First-principles data

crystal, symmetry, functional, volume per atom [Å3/atom]
La2AsBr2, C2/m, rVV10, 32.9